HSE06+D3(BJ) predicts that Ga2SeS [R3m] (uniaxial strain ∥ [1-100]: +1%) has a lowest zone-center optical phonon frequency (negative if imaginary) of 24.42 cm⁻¹. MACE-MPA-0 (machine-learned potential) gives MgCu4S3Te2 [R3m] a bulk modulus B of 56 GPa. EAM (force field) predicts that ZrTa2W [P4/mmm] has a stiffness matrix element C44 of 94.34 GPa, a Hill-averaged Poisson ratio of 0.337, a longitudinal acoustic velocity (polycrystalline average) of 4.411 km/s, a transverse acoustic velocity v_T in polycrystalline form of 2.187 km/s and an elastic Debye temperature θ_D of 277.9 K. GGA-PBEsol predicts that K2GeSeTe [P21/m] has a mean atomic volume of 35 Å^3/atom. optB88-vdW predicts that Hf6AuSn [Pm-3] (remark: doubtful: it includes the strain energy of another functional's geometry) has a formation enthalpy of -0.2 eV atom⁻¹. HSE predicts that NbVW [P-3m1] has a bulk modulus B of 229 GPa. rVV10 gives Pt4S5Te3 [P3m1] a bulk modulus B of 44 GPa. MACE-MPA-0+D3(BJ) (machine-learned potential) gives BeCdZn4S2TeSe3 [P1] a mean atomic volume of 22 Å^3/atom. GGA-PBEsol gives AgAl5 [P4/mmm] a c-axis resistivity scaling figure of merit (ρ_0λ) of 10.30 10⁻¹⁶ Ω m². GGA-PBEsol predicts that LaYBi2 [R-3m] has a formation enthalpy of -1.0 eV atom⁻¹. PET-OMAD-S+D3(BJ) (machine-learned potential) gives SrCa2P2 [P-3m1] a modulus of rigidity (Hill average) of 23.45 GPa, a VRH-averaged elastic modulus E of 59.50 GPa, a stiffness matrix element C11 of 85.59 GPa, a stiffness matrix element C12 of 33.47 GPa, a stiffness matrix element C13 of 35.79 GPa and a stiffness matrix element C33 of 39.45 GPa. r²SCAN gives KRbMg2As2 [P4mm] a formation enthalpy of -0.8 eV atom⁻¹.